Computed values

MgAu₂PbSn₂ [R3m]
functional: DFT-r2SCAN
N(E) within ~0.2 eV of EF: 0.406 states/eV per atom